DFT results

| Crystal | Symmetry | System | Theory | me* [m_0] |
|---|---|---|---|---|
| HfGe2SiO8 | Imm2 | at 4 GPa | DFT-LDA | 0.34 |